With hybrid DFT (HSE06), we obtain for the triclinic FePdNi3(100) surface (space group P-1, no. 2) (8.2 Å film) a density of states within about 0.2 eV of the Fermi energy of 0.253 states/eV per atom, a spin polarisation of the electronic states near the Fermi level of -5.01 % and a maximum atom-resolved spin moment of 3.484 μB. With vdW-DF, we obtain for a neutral Cd antisite on the Te site (Cd_Te) in trigonal ordered CdSe0.5Te0.5 (space group P3m1, no. 156) (36-atom cell, from the pure elements) (remark: doubtful: it includes the strain energy of another functional's geometry) a formation energy of 2.5 eV. With vdW-DF2, we obtain for hexagonal WS2O (space group P6/mmm, no. 191) a density of states within about 0.4 eV of the Fermi energy of 0.380 states/eV per atom. With r²SCAN+SOC, we obtain for the (100) surface of YRh2Sn (space group I4/mmm) (4.5 Å film) a density of states within about 0.2 eV of the Fermi energy of 0.474 states/eV per atom. With DFT (r2SCAN), we obtain for a neutral N self-interstitial (N_i) in orthorhombic Sc2GaAl2N5 (space group Imm2, no. 44) (50-atom cell, from the pure elements) a formation energy of 2.0 eV. Calculations on Ga at the Si position (Ga_Si) in monoclinic V3Si (space group C2, no. 5) (1 in 8) with DFT-PBEsol yield an energy of substitution of 1.4 eV. Calculations on the orthorhombic NbIr(100) surface (space group Pmma, no. 51) (13.7 Å film) with rev-vdW-DF2 (remark: doubtful: it includes the strain energy of another functional's geometry) yield a specific surface energy of 2.5 J m⁻². Calculations on a neutral Ge self-interstitial (Ge_i) in triclinic SnGe13 (space group P1, no. 1) (28-atom cell, Sn-rich) with r²SCAN+rVV10 yield a formation energy of 3.9 eV. With hybrid DFT (HSE06), we obtain for the rhombohedral KBiSSe(11-20) surface (space group R3m, no. 160) (10.4 Å film) a mean nearest-neighbour distance of 2.761 Å, a film thickness (nucleus to nucleus) of 8.887 Å and a shortest interatomic distance of 2.519 Å. Calculations on the orthorhombic Ir6CoGa5(001) surface (space group Immm, no. 71) (6.4 Å film) with DFT (r2SCAN) (remark: doubtful) yield a density of states within about 0.2 eV of the Fermi energy of 0.605 states/eV per atom and a maximum atom-resolved spin moment of 2.146 μB. With DFT (r2SCAN), we obtain for the orthorhombic LaIrZn(010) surface (space group Pnma, no. 62) (8.3 Å film) a mean nearest-neighbour distance of 2.635 Å, a film thickness (nucleus to nucleus) of 6.509 Å and a shortest interatomic distance of 2.560 Å. Calculations on Pd2SeS3 (space group P21) with hybrid DFT (HSE06) (remark: doubtful: it relaxed to a cell whose proportions differ from the given one's by over 8%) yield a V/N of 23 Å^3/atom. With DFT-PBEsol, we obtain for tetragonal ordered Sn0.8Ge0.2Te (space group I4, no. 79) (remark: without LO-TO splitting) a top zone-centre optical mode of 116 cm⁻¹. With MACE-MPA-0 (machine-learned potential), we obtain for the cubic YScIrNi(110) surface (space group F-43m, no. 216) (11.6 Å film) a specific surface energy of 1.1 J m⁻². With hybrid DFT (HSE06), we obtain for a neutral Bi-on-Br antisite in a sheet of BiSeBr (36-atom cell) (remark: doubtful) an electron affinity of 4.9 eV. With r²SCAN+rVV10, we obtain for a substitutional Co impurity (Co_Fe) in epsilon-Fe (1 in 36) a density of states within about 0.4 eV of the Fermi energy of 0.955 states/eV per atom, a spin polarisation of the electronic states near the Fermi level of -72.86 %, a M_tot per cell of 97.01 μB and a maximum atom-resolved spin moment of 2.845 μB. With DFT (r2SCAN), we obtain for the cubic Ta4SiSe8(001) surface (space group F-43m, no. 216) (5.2 Å film) a mean nearest-neighbour distance of 2.476 Å, a film thickness (nucleus to nucleus) of 3.547 Å and a shortest interatomic distance of 2.338 Å. With DFT-PBEsol, we obtain for tetragonal CaIr2GaSi (space group P4/nmm, no. 129) (remark: without LO-TO splitting) a top zone-centre optical mode of 468 cm⁻¹. With DFT (r2SCAN), we obtain for monoclinic Mn2Al3Cd9 (space group C2, no. 5) a V/N of 20 Å^3/atom. With N12, we obtain for Nb substituting for Zr in YZrMo4 (space group F-43m) (1 in 4) a density of states within about 0.4 eV of the Fermi energy of 0.838 states/eV per atom. With DFT (r2SCAN), we obtain for the monoclinic Pd8AuIn2(001) surface (space group C2/m, no. 12) (12.1 Å film) an E_vac − E_F of 4.4 eV. With HSE12s, we obtain for the (100) surface of MgZr3 (space group Pmmn) (10.3 Å film) an E_vac − E_F of 4.1 eV. With mBEEF, we obtain for orthorhombic MnFe3Co (space group Imm2, no. 44) a magnetization M of 2.5 μB per atom. With WC, we obtain for the monoclinic Cs2TaF2Br4(110) surface (space group C2/m, no. 12) (12.2 Å film) an E_vac − E_F of 3.4 eV.